[GGA-PBEsol] Nb5Pt4Cu (space group P4/mmm): density of states within about 0.4 eV of the Fermi level = 0.729 states/eV per atom
[r2SCAN meta-GGA] MgSc2B6 (space group P6/mmm, No. 191), (10-10)-oriented surface, 4.7 Å thick layer: work function = 4.21 eV